tungsten(110) [Im-3m] grown on aluminum niobate (001) [C2/m] was studied in r2SCAN+rVV10, where its minimum distance across the interface d_min equals 2.08 Å and its interfacial dipole shift equals 1.00 eV.